DFT results

crystal  space group  case  functional  remark  defect formation enthalpy ΔH_f [eV]
SrMg₂Ti₂O₇  Imm2, no. 44  neutral V_O center (next to 2 Ti), relative to the pure elements, supercell of 24 atoms  SevenNet-0 (machine-learned potential)  -  5.93
TiPd₂Zn₃  P4mm, no. 99  neutral V_Ti center, relative to the pure elements, supercell of 24 atoms  PBEsol  -  1.69
Zr₅TaGe₄  P4/m, no. 83  neutral V_Zr center (4-fold site), relative to the pure elements, supercell of 30 atoms  r²SCAN  -  2.97
Ag₂CuSiS₄  I-4, no. 82  neutral V_Ag center (site 1 of 2), relative to the pure elements, supercell of 32 atoms  r²SCAN  -  1.13
In₅GaAs₃Sb₃  Cm, no. 8  neutral V_Sb center (next to 4 In), relative to the pure elements, supercell of 36 atoms  rev-vdW-DF2  doubtful  1.69
Mg7TiH16  Fm-3m  neutral Ti-on-Mg antisite (site 2 of 2), 24-atom cell, from the pure elements  PET-OMat-S (machine-learned potential)  -  -0.99
LaNiSiN  P4/nmm, no. 129  neutral Si_Ni center, relative to the pure elements, supercell of 32 atoms  PET-OMat-S (machine-learned potential)  -  0.94
BeZnTe₂  P-4m2, no. 115  neutral V_Be center, relative to the pure elements, supercell of 32 atoms  PBEsol+D3(BJ)  doubtful: it includes the strain energy of another functional's geometry  2.06
AuAg2In  I4/mmm  neutral Ag vacancy, 36-atom cell, from the pure elements  r²SCAN  -  0.40
Y8CP3Se3  R-3m  neutral He interstitial, 30-atom cell, from the pure elements  PBEsol  -  0.66
Cs₂Cu₂SSe  Amm2, no. 38  neutral V_S center, relative to the pure elements, supercell of 36 atoms  PBEsol  -  3.51
LaGaSe2  Pmc21  neutral Ga-on-La antisite, 32-atom cell, from the pure elements  vdW-DF2  doubtful: it includes the strain energy of another functional's geometry  4.59
Ga₂B₅P₆Sb  R3m, no. 160  neutral V_P center (site 6 of 6), relative to the pure elements, supercell of 42 atoms  HSE06  doubtful: it includes the strain energy of another functional's geometry  1.82
YGaF₆  Fm-3m, no. 225  neutral V_Y center, relative to the pure elements, supercell of 32 atoms  HSE06  doubtful: it includes the strain energy of another functional's geometry  24.36
Sc₂InN₃  C2/c, no. 15  neutral V_Sc center (site 2 of 2), relative to the pure elements, supercell of 36 atoms  LDA  doubtful: it includes the strain energy of another functional's geometry  9.65
kingstonite (Rh₃S₄)  -  neutral V_Rh center (site 2 of 4), 42-atom simulation cell, S-rich chemical potentials  r²SCAN  -  1.89